Q: What does r2SCAN meta-GGA give for orthorhombic CoV₅ (space group Cmmm, #65)?
A: The ε″ (interband, 0.5 eV) is 104, the ε″ (interband, 0.75 eV) is 63, the ε″ (interband, 1 eV) is 45, the ε″ (interband, 1.25 eV) is 37, the ε″ (interband, 1.5 eV) is 36 and the ε″ (interband, 2 eV) is 28.

Q: What does r2SCAN meta-GGA give for CoNiZnSn (space group F-43m)?
A: The ε″ (interband, 0.5 eV) is 5.9, the ε″ (interband, 0.75 eV) is 7.4, the ε″ (interband, 1 eV) is 8.8, the ε″ (interband, 1.25 eV) is 9.7, the ε″ (interband, 1.5 eV) is 11 and the ε″ (interband, 2 eV) is 13.

Q: What does r2SCAN meta-GGA give for hexagonal IrSrGe (space group P6̄m2, #187)?
A: The ε″ (interband, 0.5 eV) is 29, the ε″ (interband, 0.75 eV) is 9.4, the ε″ (interband, 1 eV) is 4.7, the ε″ (interband, 1.25 eV) is 3.3, the ε″ (interband, 1.5 eV) is 9.0 and the ε″ (interband, 2 eV) is 14.

Q: What does r2SCAN meta-GGA give for orthorhombic SnIr₅Zr₂ (space group Pbam, #55)?
A: The ε″ (interband, 0.5 eV) is 28, the ε″ (interband, 0.75 eV) is 25, the ε″ (interband, 1 eV) is 24, the ε″ (interband, 1.25 eV) is 33, the ε″ (interband, 1.5 eV) is 27 and the ε″ (interband, 2 eV) is 27.

Task: estimate the r2SCAN meta-GGA result for orthorhombic PtCuS₂ (space group Pmna, #53).
Answer: ε″ (interband, 3 eV) 8.1 and ε″ (interband, 5 eV) 5.1

Q: What does r2SCAN meta-GGA give for tetragonal ordered Hf₀.₅Zr₀.₅VAs (space group I4mm, #107)?
A: The ε″ (interband, 0.5 eV) is 49, the ε″ (interband, 0.75 eV) is 31, the ε″ (interband, 1 eV) is 31, the ε″ (interband, 1.25 eV) is 28, the ε″ (interband, 1.5 eV) is 24 and the ε″ (interband, 2 eV) is 24.

Q: What does r2SCAN meta-GGA give for cubic Sn₁₂Pt₄La (space group Im3̄, #204)?
A: The ε″ (interband, 3 eV) is 16 and the ε″ (interband, 5 eV) is 6.5.

Task: estimate the r2SCAN meta-GGA result for rhombohedral BiGaAg₂ (space group R3̄m, #166).
Answer: ε″ (interband, 3 eV) 12 and ε″ (interband, 5 eV) 4.7

Task: estimate the r2SCAN meta-GGA result for tetragonal Pt₅TaMg₄ (space group P4/mmm, #123).
Answer: ε″ (interband, 3 eV) 12 and ε″ (interband, 5 eV) 6.6

Q: What does r2SCAN meta-GGA give for tetragonal ordered SrMg₀.₅Zn₀.₅ (space group P4/mmm, #123)?
A: The ε″ (interband, 3 eV) is 4.6 and the ε″ (interband, 5 eV) is 2.5.

Task: estimate the r2SCAN meta-GGA result for cubic RhCo₃ (space group Pm3̄m, #221).
Answer: ε″ (interband, 0.5 eV) 59, ε″ (interband, 0.75 eV) 40, ε″ (interband, 1 eV) 31, ε″ (interband, 1.25 eV) 30, ε″ (interband, 1.5 eV) 31 and ε″ (interband, 2 eV) 27

Task: estimate the r2SCAN meta-GGA result for tetragonal SnIn₃Mg₄Ba₂ (space group P4̄m2, #115).
Answer: ε″ (interband, 3 eV) 14 and ε″ (interband, 5 eV) 3.5

Task: estimate the r2SCAN meta-GGA result for tetragonal Pt₂IrRh (space group P4mm, #99).
Answer: ε″ (interband, 3 eV) 14 and ε″ (interband, 5 eV) 4.2

Q: What does r2SCAN meta-GGA give for rhombohedral Mg₂YLa₄ (space group R3̄m, #166)?
A: The ε″ (interband, 3 eV) is 7.9 and the ε″ (interband, 5 eV) is 3.8.

Task: estimate the r2SCAN meta-GGA result for trigonal Ga₂Hf₄CN (space group P3̄m1, #164).
Answer: ε″ (interband, 0.5 eV) 29, ε″ (interband, 0.75 eV) 24, ε″ (interband, 1 eV) 27, ε″ (interband, 1.25 eV) 23, ε″ (interband, 1.5 eV) 21 and ε″ (interband, 2 eV) 19

Task: estimate the r2SCAN meta-GGA result for LaNiAl5 (space group P4/mmm).
Answer: ε″ (interband, 0.5 eV) 22, ε″ (interband, 0.75 eV) 24, ε″ (interband, 1 eV) 28, ε″ (interband, 1.25 eV) 26, ε″ (interband, 1.5 eV) 20 and ε″ (interband, 2 eV) 22

Q: What does r2SCAN meta-GGA give for orthorhombic RuNi₃La₄ (space group Pmm2, #25)?
A: The ε″ (interband, 3 eV) is 15 and the ε″ (interband, 5 eV) is 6.3.

Task: estimate the r2SCAN meta-GGA result for BaAgZn2 (space group Pmmn).
Answer: ε″ (interband, 3 eV) 7.1 and ε″ (interband, 5 eV) 3.7

Task: estimate the r2SCAN meta-GGA result for monoclinic Al₂Pd₄Y₃ (space group C2/m, #12).
Answer: ε″ (interband, 3 eV) 7.0 and ε″ (interband, 5 eV) 7.2

Q: What does r2SCAN+rVV10 give for InTa2Te4 (space group Imm2)?
A: The ε″ (interband, 0.5 eV) is 5.2, the ε″ (interband, 0.75 eV) is 3.4, the ε″ (interband, 1 eV) is 3.2, the ε″ (interband, 1.25 eV) is 2.7, the ε″ (interband, 1.5 eV) is 8.1 and the ε″ (interband, 2 eV) is 9.7.

Q: What does r2SCAN meta-GGA give for tetragonal Zr₅Hf₄ (space group I4/mmm, #139)?
A: The ε″ (interband, 0.5 eV) is 29, the ε″ (interband, 0.75 eV) is 28, the ε″ (interband, 1 eV) is 33, the ε″ (interband, 1.25 eV) is 28, the ε″ (interband, 1.5 eV) is 24 and the ε″ (interband, 2 eV) is 15.

Task: estimate the r2SCAN meta-GGA result for orthorhombic Sn₄Ag₄La₃ (space group Immm, #71).
Answer: ε″ (interband, 0.5 eV) 29, ε″ (interband, 0.75 eV) 16, ε″ (interband, 1 eV) 14, ε″ (interband, 1.25 eV) 19, ε″ (interband, 1.5 eV) 23 and ε″ (interband, 2 eV) 19

Q: What does r2SCAN+rVV10 give for tetragonal Au₃CuSr₂Sb₄ (space group P4̄m2, #115)?
A: The ε″ (interband, 3 eV) is 15 and the ε″ (interband, 5 eV) is 7.0.

Q: What does r2SCAN meta-GGA give for tetragonal W₂CeSi₂C (space group P4/mmm, #123)?
A: The ε″ (interband, 0.5 eV) is 77, the ε″ (interband, 0.75 eV) is 47, the ε″ (interband, 1 eV) is 35, the ε″ (interband, 1.25 eV) is 27, the ε″ (interband, 1.5 eV) is 23 and the ε″ (interband, 2 eV) is 21.